- non-crystalline InGaZnO₄ formed by cooling at 270 kelvin per picosecond, Ga atom (bonded to 4 O; 3.24 Å from the defect) at interstitial H (charge -1; as H on metal; nearest metals Ga at 1.7 Å, Zn at 1.8 Å, Zn at 2.6 Å, In at 3.0 Å and Ga at 3.1 Å): r²SCAN (remark: not checked against measurements; a learned potential made the glass; usually not the lowest form at this charge; without the cell's charged background, about 0.2 eV higher per unit of positive charge; with the core hole its sign may differ) initial-state chemical shift of the Ga 1s binding energy from its mean in the defect-free film -0.15 eV, initial-state Ga 1s core-level shift (CLS) from the same atom's binding energy in the pristine structure -0.02 eV
- a-In–Ga–Zn–O with cation ratio In:Ga:Zn = 1:4:1, Ga atom (bonded to 5 O; 3.67 Å from the defect) at an O vacancy (charge 0; the missing O was bonded to 1 In and 2 Ga; nearest metals Ga at 1.3 Å, Ga at 1.7 Å, In at 2.5 Å, Ga at 3.1 Å and Ga at 3.4 Å): r²SCAN (remark: not checked against measurements; a learned potential made the glass; with the core hole its sign may differ) initial-state chemical shift of the Ga 1s binding energy from its mean in the defect-free film -0.47 eV, initial-state Ga 1s core-level shift (CLS) from the same atom's binding energy in the pristine structure -0.05 eV
- amorphous oxide of In and Ga in the atomic ratio 1:5, Ga atom (bonded to 4 O; 3.69 Å from the defect) at an O vacancy (charge +2; the missing O was bonded to 1 In and 2 Ga; nearest metals Ga at 2.0 Å, In at 2.4 Å, Ga at 2.5 Å, Ga at 3.4 Å and Ga at 3.7 Å): r²SCAN (remark: not checked against measurements; a learned potential made the glass; the structure isn't a minimum in HSE06; includes a lasting rearrangement of the glass; without the cell's charged background, about 0.2 eV higher per unit of positive charge; with the core hole its sign may differ) initial-state chemical shift of the Ga 1s binding energy from its mean in the defect-free film 0.45 eV, initial-state Ga 1s core-level shift (CLS) from the same atom's binding energy in the pristine structure 0.23 eV
- amorphous oxide of Ga and Zn in the atomic ratio 1:2, Ga atom (bonded to 4 O; 3.65 Å from the defect) at an O vacancy holding one H (charge -1; as H on metal; the missing O was bonded to 2 Ga and 2 Zn; nearest metals Ga at 1.8 Å, Zn at 2.6 Å, Zn at 2.8 Å, Zn at 3.3 Å and Zn at 3.4 Å): r²SCAN (remark: not checked against measurements; a learned potential made the glass; metals trap two of the electrons, and in HSE06 such forms are almost never as stable as charge +1; includes a lasting rearrangement of the glass; without the cell's charged background, about 0.2 eV higher per unit of positive charge; with the core hole its sign may differ) initial-state chemical shift of the Ga 1s binding energy from its mean in the defect-free film -0.11 eV, initial-state Ga 1s core-level shift (CLS) from the same atom's binding energy in the pristine structure -0.04 eV
- a-In–Ga–Zn–O with cation ratio In:Ga:Zn = 1:2:1, Ga atom (neighbours O at 1.83, 1.84, 1.93, 1.96 and 2.20 Å; nearest metal Ga at 3.01 Å; 2.26 Å from the defect) at interstitial H (charge +1; as a hydroxyl; nearest metals Ga at 2.3 Å, Zn at 2.4 Å, Ga at 2.5 Å, Zn at 2.7 Å and Ga at 2.9 Å): r²SCAN (remark: not checked against measurements; a learned potential made the glass; without the cell's charged background, about 0.2 eV higher per unit of positive charge; with the core hole its sign may differ) initial-state chemical shift of the Ga 1s binding energy from its mean in the defect-free film 0.18 eV, initial-state Ga 1s core-level shift (CLS) from the same atom's binding energy in the pristine structure 0.48 eV
- a-In–Ga–Zn–O with cation ratio In:Ga:Zn = 1:1:2, Ga atom (bonded to 4 O; 3.25 Å from the defect) at an O vacancy holding one H (charge +1; as H on metal; the missing O was bonded to 1 In, 1 Ga and 1 Zn; nearest metals Ga at 1.6 Å, In at 2.1 Å, Zn at 2.4 Å, Zn at 3.2 Å and Zn at 3.3 Å): r²SCAN (remark: not checked against measurements; a learned potential made the glass; without the cell's charged background, about 0.2 eV higher per unit of positive charge; with the core hole its sign may differ) initial-state chemical shift of the Ga 1s binding energy from its mean in the defect-free film -0.33 eV, initial-state Ga 1s core-level shift (CLS) from the same atom's binding energy in the pristine structure -0.04 eV
- Ga₂O₃ in the amorphous state, Ga atom (bonded to 6 O; 4.00 Å from the defect) at an O vacancy (charge 0; the missing O was bonded to 3 Ga; nearest metals Ga at 1.4 Å, Ga at 1.5 Å, Ga at 2.3 Å, Ga at 3.2 Å and Ga at 3.6 Å): r²SCAN (remark: not checked against measurements; a learned potential made the glass; with the core hole its sign may differ) initial-state chemical shift of the Ga 1s binding energy from its mean in the defect-free film -0.71 eV, initial-state Ga 1s core-level shift (CLS) from the same atom's binding energy in the pristine structure -0.36 eV
- amorphous Ga-Zn oxide (Ga:Zn = 5:1), Ga atom (bonded to 6 O; to 5 O without the defect; 3.56 Å from the defect) at interstitial H (charge -1; as H on metal; nearest metals Ga at 1.5 Å, Ga at 2.0 Å, Ga at 3.2 Å, Zn at 3.3 Å and Ga at 3.6 Å): r²SCAN (remark: not checked against measurements; a learned potential made the glass; usually not the lowest form at this charge; includes a lasting rearrangement of the glass; without the cell's charged background, about 0.2 eV higher per unit of positive charge; with the core hole its sign may differ) initial-state chemical shift of the Ga 1s binding energy from its mean in the defect-free film -0.16 eV, initial-state Ga 1s core-level shift (CLS) from the same atom's binding energy in the pristine structure -0.55 eV